Simulation summary

r²SCAN+rVV10 gives a LaRh(010)/SrZn2As2(10-11) junction a shortest distance across the interface of 2.59 angstrom and an interfacial dipole energy of -0.813 eV.
r²SCAN+rVV10 with HSE06 band edges predicts that the InAs(100)/tetragonal BaTiO3(100) interface has a barrier height for holes going from InAs to BaTiO3 of 2.97 eV and a barrier height for electrons going from BaTiO3 to InAs of -0.0205 eV.
r²SCAN+rVV10 with HSE06 band edges gives I23 Bi12GeO20(110) on Ia-3 Lu2O3(110) a barrier height for holes going from Bi12GeO20 to Lu2O3 of 0.585 eV and a barrier height for electrons going from Lu2O3 to Bi12GeO20 of -1.76 eV.
r²SCAN+rVV10 with HSE06 band edges gives Fm-3m CoSi2(110) on P-1 HfZrO4(001) [baddeleyite (001)] (remark: this method failed a lab check: a barrier's change between two metals on one substrate) an electron Schottky barrier of 1.80 eV and a hole Schottky barrier of 3.56 eV.
r²SCAN+rVV10 predicts that a Mg(10-10)/Ti3B4(001) junction has a W_sep of 1.81 J/m^2, a shortest distance across the interface of 2.70 angstrom and a work function of Mg minus that of Ti3B4 of -0.188 eV.
DFT-r2SCAN predicts that tetragonal SrTi2Sb2O (No. 123) has a total magnetic moment per atom of 0.0 Bohr magnetons per atom.
r²SCAN+rVV10 gives a RuS2(100)/t-HfO2(001) junction a W_sep of 0.831 J/m^2, a shortest distance across the interface of 2.22 angstrom and an interfacial dipole energy of -0.530 eV.
r²SCAN+rVV10 gives a BaS3(100)/MoSe2(0001) junction a W_sep of 0.252 J/m^2, a shortest distance across the interface of 3.06 angstrom and an interfacial dipole energy of -0.0317 eV.